Simulation summary

Crystal & Case & Theory & Remark & Result \\
\hline
Pca2_1 HfO$_2$ (111) slab in vacuum (5 cation layers) & polar axis along c, 3 NH$_3$ adsorbed on each surface per 45 Å² cell & r2SCAN+rVV10 & the same calculation in HSE06 missed its lab check; sensitive to the arrangement of H; the k-mesh can miss a band edge & IE from the bulk valence band edge (P⁺ face) 3.82 eV; bulk-referenced ionization potential of the negatively polarized surface 5.42 eV \\
a free-standing (011) film of 8 cation layers cut from polar orthorhombic (Pca21) ZrO2 & polar axis c, with 1 × (Cl⁻ added on the positive face and H⁺ added on the negative face) per 38 Å² cell & r2SCAN+rVV10 & not checked against measurements; sensitive to the arrangement of H; the k-mesh can miss a band edge & ionization energy at the positive polar face 8.40 eV; ionisation potential at the negatively polarised face 5.78 eV; EA (positive polar face) 4.58 eV; EA (negative polar face) 1.96 eV; computed energy band gap (counting any surface states) 3.82 eV \\